{"compound": "Fe3MoN4", "space_group": "Pm-3m", "method": "r²SCAN", "volume [Å³/atom]": 9.5}
{"compound": "Na4FeO5", "space_group": "P-1", "method": "r2SCAN+U", "theoretical band gap [eV]": 1.16}
{"compound": "PbGd2TiO6", "space_group": "Cmc2_1", "method": "r²SCAN", "largest atomic moment [μB]": 6.84, "magnetisation [T]": 0.00, "lead of parallel spins over the best other order [meV per magnetic atom]": -2}
{"compound": "KCrS2 (potassium chromium disulfide)", "space_group": "Fd-3m", "method": "GGA-PBE", "density [g/cm³]": 3.17, "energy above competing phases [meV/atom]": 91, "cohesive energy [eV/atom]": 3.64}
{"compound": "KTl2AlF6", "space_group": "Fm-3m", "method": "GGA-PBE", "energy of formation [eV/atom]": -2.73}
{"compound": "CsTl2SbF6", "space_group": "P-1", "method": "HSE", "theoretical least direct gap [eV]": 4.87}
{"compound": "SrPbBr4", "space_group": "P-1", "method": "r2SCAN+rVV10", "energy of formation [eV/atom]": -1.73}
{"compound": "Mg(NH2)Br", "space_group": "C2221", "method": "r2SCAN+rVV10", "density [g/cm³]": 2.27, "energy above competing phases [meV/atom]": -10, "cohesive energy [eV/atom]": 3.51}
{"compound": "KCo2P2", "space_group": "I4/mmm", "method": "r²SCAN", "density [g/cm³]": 4.15, "energy above competing phases [meV/atom]": -84, "cohesive energy [eV/atom]": 4.00, "states at Fermi level [per eV per atom]": 0.34}
{"compound": "MnF", "space_group": "I4/mmm", "system": "transition: Néel", "method": "r2SCAN+U fit to orders, mean field", "mean-field Néel temperature by the fit to orders [K]": 585}
{"compound": "ZrTaRe2", "space_group": "Fm-3m", "method": "r²SCAN", "theoretical band gap [eV]": 0.00}
{"compound": "UWC2", "space_group": "Pnma", "method": "r²SCAN", "density [g/cm³]": 14.58, "energy above competing phases [meV/atom]": -161, "cohesive energy [eV/atom]": 7.54, "states at Fermi level [per eV per atom]": 0.56}
{"compound": "Cu2TiO3", "space_group": "C2/m", "method": "HSE", "theoretical least direct gap [eV]": 2.88, "density [g/cm³]": 4.89, "energy above competing phases [meV/atom]": 44}
{"compound": "Mn3Ge2Sb", "space_group": "Cmcm", "method": "r²SCAN", "largest atomic moment [μB]": 3.49, "magnetisation [T]": 1.05, "size of the spin polarisation at Fermi level [%]": 11, "lead of parallel spins over the best other order [meV per magnetic atom]": 23}
{"compound": "Ca3YSb3", "space_group": "C2", "method": "r2SCAN+rVV10", "density [g/cm³]": 4.64, "cohesive energy [eV/atom]": 4.06}
{"compound": "LaZnSn", "space_group": "P-6m2", "method": "r²SCAN", "volume [Å³/atom]": 26.4}
{"compound": "Na6CuPd2O6", "space_group": "Cmmm", "method": "r²SCAN", "remark": "the magnetic order is undecided", "largest atomic moment [μB]": 0.61, "magnetisation [T]": 0.05, "lead of parallel spins over the best other order [meV per magnetic atom]": 0.0}
{"compound": "Ti8O", "space_group": "P-3m1", "method": "GGA-PBE", "volume [Å³/atom]": 15.7}
{"compound": "Ba2PbTeO6", "space_group": "R-3", "method": "HSE", "theoretical band gap [eV]": 3.03}
{"compound": "BaZn2", "space_group": "Imma", "method": "r²SCAN", "density [g/cm³]": 5.76, "energy above competing phases [meV/atom]": 20, "cohesive energy [eV/atom]": 1.86, "states at Fermi level [per eV per atom]": 0.54}
{"compound": "Ga3O3(PO4)", "space_group": "R3m", "method": "GGA-PBE", "density [g/cm³]": 4.62, "energy above competing phases [meV/atom]": 18, "cohesive energy [eV/atom]": 4.98, "observed": "density = 4.843 g/cm³ (trigonal, calculated from X-ray cell)"}
{"compound": "CrN (chromium nitride)", "space_group": "P4_2/mmc", "method": "r²SCAN", "energy of formation [eV/atom]": -0.19, "observed": "CrN (face centred cubic, Fm-3m): formation enthalpy = -125 kJ/mol"}
{"compound": "Ti2ReFe", "space_group": "Fm-3m", "method": "GGA-PBE", "largest atomic moment [μB]": 0.58, "magnetisation [T]": 0.08, "size of the spin polarisation at Fermi level [%]": 23, "lead of parallel spins over the best other order [meV per magnetic atom]": 17}
{"compound": "CaF2·4H2O", "space_group": "P1", "method": "r2SCAN+D3", "energy of formation [eV/atom]": -1.66}